Crystal, Symmetry, Case, Method, Remark, Result
gas-phase reaction CH3C(CH2)CH3 → CH3CCH2 + CH3, -, -, rev-vdW-DF2//PBE0-D3(BJ), not checked against measurements, reaction enthalpy at 298 K 403.6 kJ/mol
adsorbate-free Rh(111), -, "etch step SF6(g) → 3 F (each on 1 Rh) + SF3 (near the surface, with no covalent bond to it), where the SF3 is held as a cation (SF6 breaking its S-F bond), in-plane supercell area: 0.99 nm2", rev-vdW-DF2//r²SCAN+rVV10, not checked against measurements; its electronic state is in doubt; r2SCAN+rVV10's magnetism here may be an artefact, adsorption energy before reaction (negative if bound) -0.19 eV; reaction energy (from the separated reactants to the product) -1.80 eV
diamond cubic Si, Fd-3m, "Pb on Si's site, neutral", PBEsol (partly with r²SCAN force constants) + T-matrix and Boltzmann transport, the same calculation in r2SCAN missed its lab check, lattice thermal conductivity at 300 K (1e17 defects/cm³) 129 W/(m K); lattice thermal conductivity at 300 K (1e18 defects/cm³) 119 W/(m K); lattice thermal conductivity at 300 K (1e19 defects/cm³) 96.6 W/(m K); lattice thermal conductivity at 300 K (1e20 defects/cm³) 51.1 W/(m K)
amorphous Ga2O3, -, "O atom (bonded to 3 Ga at 1.83 to 1.97 Å), quenched structure 1, no defects", LAK on r²SCAN geometries, such values missed their lab check; a learned potential made the glass, quadrupole coupling C_Q of ¹⁷O 5.11 MHz
gas-phase dissociation GaMe2(OPh)⁺ → GaMe2⁺ + OPh, -, -, ωB97M-V//ωB97X-D3(BJ), not checked against measurements, dissociation energy at 0 K 1.86 eV
zinc-blende GaAs, F-43m, "Pb_{Ga}, Δμi = 0 for all elements, relative to the elemental phases", hybrid DFT (HSE06), not checked against measurements, formation energy with Fermi level in mid gap 1.74 eV; most stable charge with Fermi level in mid gap 1 e; formation energy with Fermi level at valence band top (charge +1) 1.06 eV; formation energy with Fermi level at valence band top (charge 0) 2.40 eV
amorphous SiBCN with 8% H (modelled as Si28B24N54C8H10), -, "reaction Si-C + H2 → Si-H + H-C of one molecule with one Si-C bond, at one 1.9 Å bond picked as typical, with the attacked Si bonded to 2 N and 2 C, and the leaving C to 2 B and 2 Si at angles of 95°, 115° and 130° to the bond", rev-vdW-DF2 on r²SCAN+rVV10 geometries, "barely checked against measurements; the glass is a bond-switching model; other bonds change too; this glass's gap and easiest reactions may be those of defects; probably about 0.2 eV too low, to judge by coupled cluster on molecules", transition-state energy (relative to the free gas and the empty glass) 2.98 eV; activation barrier (from the molecule's lowest state beside the bond) 0.92 eV
hafnon (HfSiO4), -, "P_{Si}-H_{i} complex, Cs geometry, charge q = 0", RPBE at r²SCAN's lattice, -, bond length P-H (at the defect) 1.397 Å